At the HSEsol level, tetragonal HfNi2Zn (P4/mmm, tetragonal) shows an electronic density of states near the Fermi level (within about 0.2 eV) of 0.430 states/eV per atom, an average Fermi velocity of 5.813 10⁵ m/s, a Voigt–Reuss–Hill shear modulus of 57.57 GPa, a Young's modulus (Voigt–Reuss–Hill average) of 154.3 GPa, a C11 of 219.5 GPa and a C12 of 126.5 GPa.